When Sc3CoC4 on Ge(110) is calculated with r²SCAN with HSE06 band edges (remark: this method failed its lab check), the electron injection barrier is 0.54 eV and the hole injection barrier is 0.11 eV.